* LaYAl2O6 (Pmc21): r2SCAN meta-GGA computed least direct gap 4.69 eV
* CsLi2H3 (Cmcm): HSE06 hybrid DFT computed least direct gap 4.60 eV